NbTaO₅ [#31], -0.5% strain applied along the [010] axis by LDA => first-shell Nb bond distance (max.) 2.203 Å, average transverse strain 0.092 %